Computed values

[SevenNet-l3i5 (machine-learned potential)] Pd₂Ni (I4/mmm), +1% [001] uniaxial strain (remark: doubtful: it relaxed to a cell whose proportions differ from the given one's by over 8%): lowest optical-branch frequency at the BZ center (negative for an imaginary mode) = 124.3 cm-1
[DFT-r2SCAN] Cs₄Au₂PBi (Amm2): lowest optical-branch frequency at the BZ center (negative for an imaginary mode) = 23.13 cm-1, ⟨ε_∞⟩ = 6.516, polarization-averaged long-wavelength refractive index = 2.553
[SevenNet-0 (machine-learned potential)] TaRu₅Si₄ (P4/mmm), +1.5% (110) biaxial strain, out-of-plane dimension fixed: lowest optical-branch frequency at the BZ center (negative for an imaginary mode) = 32.72 cm-1
[DFT-PBEsol] LaWN₃ (P2₁/m), in the YWN₃ lattice: lowest optical-branch frequency at the BZ center (negative for an imaginary mode) = 81.16 cm-1